At the r2SCAN+rVV10 level, t-Hf0.5Zr0.5O2:Zn (P42/nmc) with 9.38% Zn on the cation sublattice and 4.69% charge-compensating V_O on the O sublattice (stress-free, Zr15Hf14Zn3O61 SQS supercell, one configuration) (remark: the tetragonal cell is distorted, and is tetragonal only on average) shows an average QTAIM atomic charge of Zn of 1.36 e, an average QTAIM atomic charge of Hf of 2.73 e, an average QTAIM atomic charge of Zr of 2.69 e and an average QTAIM atomic charge of O of -1.35 e.